Formula  Space group  Theory  Reflectivity for light of wavelength 450 nm [%]  Reflectivity for light of wavelength 550 nm [%]  Reflectivity for light of wavelength 633 nm [%]  Reflectivity for light of wavelength 650 nm [%]
Pd5Zn2  C2/c  r2SCAN meta-GGA  57  61  63  63
Mn23Th6  Fm-3m  r2SCAN meta-GGA  54  60  61  61
AuCu4Pt3  I4/mmm  r2SCAN meta-GGA  57  58  63  65
AuMg2Zn  Cmcm  r2SCAN meta-GGA  80  81  79  79
La2Cu2SnGe  P-6m2  r2SCAN meta-GGA  40  42  47  48
Hf2Ni4ScSi4  Immm  r2SCAN meta-GGA  48  48  50  51
Au4Ba3Sn4  Immm  r2SCAN meta-GGA  41  49  56  57
HfS  P6_3/mmc  r2SCAN meta-GGA  47  50  53  53